We ran DFT (r2SCAN) on SrMnCu₂As₂ (P4/nmm, No. 129) and found that its maximum on-site magnetic moment is 3.97 μB, its magnetisation μ0M is 0.00 T, its absolute DOS spin polarization at EF is 0.0 % and its energy advantage of parallel spin alignment over the best alternative arrangement is -353 meV per magnetic atom.
We ran r²SCAN+U on Na₂NiInF₇ (Pnma, No. 62) and found that its maximum on-site magnetic moment is 1.74 μB, its magnetisation μ0M is 0.00 T and its energy advantage of parallel spin alignment over the best alternative arrangement is -6 meV per magnetic atom. As measured, Na2NiInF7 (Imma) has a saturation moment per atom of 0.00245 μB (spontaneous moment, extrapolated to 0 K, magnetisation).
We ran r²SCAN+U on Mn₄VO₅ (C2/m, No. 12) and found that its maximum on-site magnetic moment is 4.24 μB and its energy advantage of parallel spin alignment over the best alternative arrangement is -110 meV per magnetic atom.
When CaFe₂F₆ (Fddd, No. 70) is calculated with r²SCAN+U (remark: the magnetic order is undecided), the maximum on-site magnetic moment is 3.44 μB, the magnetisation μ0M is 0.00 T and the energy advantage of parallel spin alignment over the best alternative arrangement is 0.0 meV per magnetic atom.
We ran DFT (r2SCAN) on LiMn₂N₃ (Cmc2₁, No. 36) and found that its maximum on-site magnetic moment is 2.55 μB, its magnetisation μ0M is 0.00 T, its absolute DOS spin polarization at EF is 0.0 % and its energy advantage of parallel spin alignment over the best alternative arrangement is -12 meV per magnetic atom.
We ran DFT (r2SCAN) on CsFe₂(PO₄)₂ (Pmc2₁, No. 26) (remark: the magnetic order is undecided) and found that its maximum on-site magnetic moment is 3.55 μB, its magnetisation μ0M is 0.00 T, its absolute DOS spin polarization at EF is 6 % and its energy advantage of parallel spin alignment over the best alternative arrangement is -15 meV per magnetic atom.
When LiMnP (P4/nmm, No. 129) is calculated with r²SCAN+rVV10, the maximum on-site magnetic moment is 3.64 μB and the magnetisation μ0M is 0.96 T.
When Sr₅Fe₆O₁₈ (R3m, No. 160) is calculated with DFT (r2SCAN) (remark: the magnetic order is undecided), the maximum on-site magnetic moment is 3.54 μB, the magnetisation μ0M is 0.54 T and the energy advantage of parallel spin alignment over the best alternative arrangement is -18 meV per magnetic atom.
We ran DFT (r2SCAN) on ScV2Sb (Fm-3m) and found that its maximum on-site magnetic moment is 2.73 μB, its magnetisation μ0M is 0.00 T and its energy advantage of parallel spin alignment over the best alternative arrangement is -482.9 meV per magnetic atom.
When TiOF (Pmn2₁, No. 31) is calculated with DFT (r2SCAN), the maximum on-site magnetic moment is 0.67 μB, the magnetisation μ0M is 0.34 T and the energy advantage of parallel spin alignment over the best alternative arrangement is 1 meV per magnetic atom.
We ran DFT (r2SCAN) on Fe₇RhN (P4₂/mmc, No. 131) and found that its maximum on-site magnetic moment is 2.97 μB, its magnetisation μ0M is 2.29 T, its absolute DOS spin polarization at EF is 8 % and its energy advantage of parallel spin alignment over the best alternative arrangement is 140 meV per magnetic atom.
When MnFeAl2 (Pmmm) is calculated with DFT (r2SCAN), the maximum on-site magnetic moment is 3.29 μB and the absolute DOS spin polarization at EF is 0.0 %.